Within r²SCAN+rVV10, NiTa4Te4 in P4/mcc, No. 124 (remark: the magnetic order is undecided) is found to have a net spin moment of 0.03 μB per atom.
NaLi2Sn2 in P4/mbm was studied in r2SCAN meta-GGA, where its net spin moment equals 0.00 μB per atom.